Computed values

BiRhMg [Pnma] / r²SCAN+rVV10, with independent particles / film k at 365 nm: 2.46 / film RI at 365 nm: 2.26
Hf3ZrN4 [Pm-3m] / r²SCAN, with independent particles / film k at 365 nm: 0.89 / film RI at 365 nm: 0.58
CsCl-type AlIr / r²SCAN, with independent particles / film k at 365 nm: 1.93 / film RI at 365 nm: 2.86
Heusler ScPd2Sn [Fm-3m] / r²SCAN, with independent particles / film k at 365 nm: 2.23 / film RI at 365 nm: 2.76
ZrSc₃O [Cm] / r²SCAN, with independent particles / film k at 365 nm: 2.11 / film RI at 365 nm: 1.76
Zr₆C₃O₂ [C2/m] / r²SCAN, with independent particles / film k at 365 nm: 1.83 / film RI at 365 nm: 2.03
CdI2-type TiTe₂ / r²SCAN+D4, with independent particles / film k at 365 nm: 2.19 / film RI at 365 nm: 2.74
CaRu2P2 [I4/mmm] / r²SCAN+rVV10, with independent particles / film k at 365 nm: 1.95 / film RI at 365 nm: 2.39
Ga₂Co₃Mn₃ [P4̄m2] / r²SCAN, with independent particles / film k at 365 nm: 3.03 / film RI at 365 nm: 2.40
Pr2BiO2 [I4/mmm] / r²SCAN, with independent particles / film k at 365 nm: 0.77 / film RI at 365 nm: 3.02
SnCu₂Gd₂ [P4/mbm] / r²SCAN, with independent particles / film k at 365 nm: 2.31 / film RI at 365 nm: 2.50
Hf₃Sr₂O₈ [C2/m] / r²SCAN with the gap of HSE06, with independent particles / film k at 365 nm: 0.00 / film RI at 365 nm: 1.94
rhombohedral FeBiO₃ [R3c] / r²SCAN+U with the gap of HSE06, with independent particles / film k at 365 nm: 0.09 / film RI at 365 nm: 3.16
Li₂SiO₃ [Cmc2₁] / r²SCAN with the gap of HSE06, with independent particles / film k at 365 nm: 0.00 / film RI at 365 nm: 1.61
Co₂HoGe₂ [I4/mmm] / r²SCAN, with independent particles / film k at 365 nm: 1.96 / film RI at 365 nm: 2.57
Bi2MgMnO6 [P21/c] / r²SCAN with the gap of HSE06, with independent particles / film k at 365 nm: 0.60 / film RI at 365 nm: 3.22
CuIn3Sb2Te2 [P-4m2] / r²SCAN+rVV10 with the gap of HSE06, with independent particles / film k at 365 nm: 1.47 / film RI at 365 nm: 3.45
BaBiSb [P21/m] / r²SCAN, with independent particles / film k at 365 nm: 2.26 / film RI at 365 nm: 2.42
SnInPd₃ [Cmcm] / r²SCAN, with independent particles / film k at 365 nm: 1.84 / film RI at 365 nm: 1.97
Ca3Au2Bi [P-3m1] / r²SCAN+rVV10, with independent particles / film k at 365 nm: 2.02 / film RI at 365 nm: 1.67
BiIn₂Pu [P4/mmm] / r²SCAN, with independent particles / film k at 365 nm: 3.09 / film RI at 365 nm: 1.86
Al₂V₃B₂ [Cmmm] / r²SCAN, with independent particles / film k at 365 nm: 2.19 / film RI at 365 nm: 2.92
VTi₂ [I4/mmm] / r²SCAN, with independent particles / film k at 365 nm: 3.03 / film RI at 365 nm: 3.22
Ta₃HfC₂ [P3̄m1] / r²SCAN, with independent particles / film k at 365 nm: 2.36 / film RI at 365 nm: 3.01